Computed values

KNaV$_{2}$O$_{6}$ (C2/c) was studied in r²SCAN+U, where its E$_{f}$ equals -2.38 eV per atom. Within r²SCAN+rVV10, Lu$_{2}$Te$_{3}$ (Fddd) is found to have a crystal density of 7.49 g/cc and an E$_{coh}$ of 4.89 eV per atom. In the lab, it shows a density of 7.8 g/cm³. Within r2SCAN meta-GGA, Mn$_{6}$Fe$_{3}$Se$_{10}$ (C222) is found to have a crystal density of 4.57 g/cc, an E$_{hull}$ (compound itself excluded from the hull) of 45 meV atom⁻¹ and a DOS at the Fermi level of 0.30 per eV per atom. Within r2SCAN meta-GGA, ZrWO$_{4}$F$_{2}$ (P1) is found to have a crystal density of 5.06 g/cc, an E$_{hull}$ (compound itself excluded from the hull) of 36 meV atom⁻¹ and an E$_{coh}$ of 6.43 eV per atom. Within r2SCAN meta-GGA, stannite Cu$_{2}$CdGeTe$_{4}$ is found to have a computed band gap of 0.16 eV. MnSbO$_{4}$ (I4$_{1}$md) was studied in r²SCAN+U, where its current spin polarization along the optimal direction equals 0.0 %, its maximal altermagnetic spin-splitting energy equals 0.00 eV, its average altermagnetic spin splitting equals 0.000 eV and its E(lowest non-altermagnetic order) − E(lowest altermagnetic order) equals -49.3 meV per magnetic atom. MnTi$_{2}$O$_{4}$ (P4$_{1}$) was studied in r²SCAN+U, where its crystal density equals 4.39 g/cc and its E$_{hull}$ (compound itself excluded from the hull) equals -7 meV atom⁻¹. In the lab, MnTi2O4 (spinel, Fd-3m) shows a density of 4.37 g/cm³ (pycnometry). TlMn$_{3}$O$_{6}$ (C2/m) was studied in r²SCAN+rVV10, where its crystal density equals 5.46 g/cc, its E$_{hull}$ (compound itself excluded from the hull) equals 47 meV atom⁻¹ and its E$_{coh}$ equals 4.86 eV per atom.